Simulation summary

Calculations on the reaction Si(SiH3)4(g) + H* → Si(SiH3)3* + SiH4(g) (exchange with a surface group; the two bonds swap partners) at a surface Si atom on H-terminated Si(001)-(2×1) (in-plane supercell area of 2.36 nm²) with HSE06-D3(BJ)//r2SCAN+rVV10 with a ωB97M-V cluster correction (remark: not checked against measurements) yield an adsorption energy E$_{ads}$ of the reactant (negative = exothermic) of -0.73 eV, an energy of reaction ΔE$_r$ (reactants and products both separated) of -0.79 eV, a reaction energy from isolated reactants to adsorbed products (before desorption) of -0.85 eV and an energy of desorption of the volatile reaction product of 0.06 eV.
With rev-vdW-DF2//r2SCAN+rVV10, we obtain for the reaction O-H* + InMe2(dmp) → O-InMe(dmp)* + CH4 (first ligand exchange; dmp = 3-dimethylaminopropyl) on low-cristobalite SiO$_2$(101) carrying 4.9 single (Q³) SiOH groups per 100 Å² (in-plane supercell area of 1.63 nm²) (remark: not checked against measurements) an adsorption energy E$_{ads}$ of the reactant (negative = exothermic) of -0.69 eV, an energy of reaction ΔE$_r$ (reactants and products both separated) of -1.67 eV, a ΔE from infinitely separated reactants to infinitely separated products for the best of the sites tested of -1.94 eV and a reaction energy from isolated reactants to adsorbed products (before desorption) of -1.40 eV.
With HSE06-D3(BJ)//r2SCAN+rVV10, we obtain for the reaction N-H* + BMe3 → N-BMe2* + CH4 (first ligand exchange) on β-Si$_3$N$_4$(0001) with respective NH$_2$ and NH surface densities of 6.0 and 6.0 nm⁻² (in-plane supercell area of 1.50 nm²) (remark: not checked against measurements) an adsorption energy E$_{ads}$ of the reactant (negative = exothermic) of -0.96 eV, an energy of reaction ΔE$_r$ (reactants and products both separated) of -1.46 eV, a reaction energy from isolated reactants to adsorbed products (before desorption) of -1.59 eV and an energy of desorption of the volatile reaction product of 0.13 eV.
With rev-vdW-DF2//r2SCAN+rVV10, we obtain for the etch step (*Ge)3Ge(CH3) + H2O(g) → (*Ge)2Ge(CH3)(OH) + *GeH (H2O breaking the Ge-Ge back bond) on (111) surface of germanium with every outermost atom terminated by a single hydrogen atom (simulation cell of 1.25 nm²) (remark: not checked against measurements) an adsorption energy E$_{ads}$ before reaction (negative = exothermic) of -0.12 eV and an E$_{rxn}$ (product minus isolated reactants) of 0.99 eV.